Simulation summary

Within MVS, ZrPdIn2 (#123) is found to have a density of electronic states g(E) within roughly 0.2 eV on either side of the Fermi level of 0.382 states/eV per atom and a mean Fermi velocity ⟨v_F⟩ of 6.074 10⁵ m/s. Within r2SCAN meta-GGA, the (110) facet of Sc3HfCu2 (#99) (d_slab = 9.0 Å) is found to have a density of electronic states g(E) within roughly 0.2 eV on either side of the Fermi level of 0.917 states/eV per atom, a spin polarization near the Fermi level of 14.13 % and a largest local magnetic moment (spin contribution) of 0.278 μB. The (010) facet of Pd3As2 (#72) (d_slab = 10.2 Å) was studied in r2SCAN meta-GGA, where its density of electronic states g(E) within roughly 0.2 eV on either side of the Fermi level equals 0.460 states/eV per atom. A (110) film of Sr2Ir (about 8 Å thick) was studied in rev-vdW-DF2, where its density of electronic states g(E) within roughly 0.2 eV on either side of the Fermi level equals 0.873 states/eV per atom. The (11-20) surface of MgLaNi2Ga2 (P-3m1) (8.4 Å film) was studied in TM, where its density of electronic states g(E) within roughly 0.2 eV on either side of the Fermi level equals 0.778 states/eV per atom. Within r2SCAN meta-GGA, the (100) facet of Zr4N3 (#139) (d_slab = 11.4 Å) is found to have a density of electronic states g(E) within roughly 0.2 eV on either side of the Fermi level of 0.468 states/eV per atom. Within AM05, TiCoNiCu (P4mm) is found to have a density of electronic states g(E) within roughly 0.2 eV on either side of the Fermi level of 0.552 states/eV per atom, a mean Fermi velocity ⟨v_F⟩ of 1.873 10⁵ m/s and a largest local magnetic moment (spin contribution) of 0.115 μB. The (11-20) surface of Pt2AgCu4 (R3m) (6.7 Å film) was studied in DFT (PBEsol), where its density of electronic states g(E) within roughly 0.2 eV on either side of the Fermi level equals 0.532 states/eV per atom.